Formula	Space group	Case	Theory	Remark	Result	lab value
Sn2Si7C	P1, no. 1	neutral tin vacancy (site 2 of 2), 30-atom supercell, referenced to the pure elements	r2SCAN	doubtful: it includes the strain energy of another functional's geometry	E_f 1.3 eV	-
ordered Sn0.375Si0.625	P3m1, no. 156	phosphorus-on-silicon substitution (site 5 of 5), 5% P doping	PBEsol	-	cell parameter a 4.085 Å; lattice parameter c 13.69 Å; doped-site bond distance d_avg, averaged over the 4 nearest neighbours 2.474 Å; per-atom volume change ΔV/V_0 -0.248 %	-
LiTiO2	I41/amd	neutral Li-on-Ti antisite, 32-atom cell	PBE	-	average outward breathing displacement of the defect's nearest neighbours 0.061 Å; maximum atomic displacement in the host lattice 0.180 Å	-
LaAl2Ge2	P-3m1	Lu substituting for La, 1 in 6	PBE	-	electronic DOS in a window of about ±0.4 eV centered on the Fermi energy 0.356 states/eV per atom	-
LuN	-	(001) film, thickness t ≈ 10 Å	PW91	-	ionization energy 3.3 eV	-
ordered MoS1.5Se0.5	P21/m, no. 11	-	LDA	doubtful	average electron effective mass 0.59 m0	-
HfTi3N4	Pm-3m	-	r2SCAN	-	electronic DOS in a window of about ±0.4 eV centered on the Fermi energy 0.407 states/eV per atom	-
HfZrTiN3	Imm2	(010) surface, 4.5 Å film	PBE	-	work function φ 2.7 eV	-
SnSi7	P-43m	-	PW91	-	computed width of the largest electronic gap close to E_F 0.211 eV; computed energy gap between occupied and unoccupied states 0.211 eV	-
PbSiC2	R3m, no. 160	bismuth-on-lead substitution, (0001) biaxial strain ε_∥ = -1% (ordered-cell indexing), 1 of 7 sublattice sites	r2SCAN	doubtful: it includes the strain energy of another functional's geometry	substitution energy 1.0 eV	-
cubic GaN	-	(110)-oriented surface, film 11.3 angstroms in thickness	WC	-	ionization energy 5.8 eV	GaN (P63mc): ionisation energy 7.5 eV (p-type; sum of electron affinity and band gap)
Sr2TiSnO6	I4/m, no. 87	(100)-oriented surface, film 8.4 angstroms in thickness	PET-OMat-S+D3(BJ) (machine-learned potential)	-	E_surf 1.3 J/m^2	-
ordered CdS0.5Se0.5	P4/mmm, no. 123	(110)-oriented surface, film 11.1 angstroms in thickness	PBEsol	-	average nearest-neighbor distance ⟨d_NN⟩ 2.687 Å; film thickness measured between the outermost atomic centers 8.752 Å; shortest interatomic distance 2.594 Å	-
Bi2Se3	-	neutral bismuth vacancy in a sheet, supercell of 35 atoms	HSEsol	doubtful	net spin magnetization integrated over the cell 3 μB	-
CsSbF6	R-3, no. 148	-	LDA	-	computed E_gap 5.1 eV	-
TiWC	P3m1, no. 156	-	PBEsol	-	ΔE_f -0.5 eV atom⁻¹	-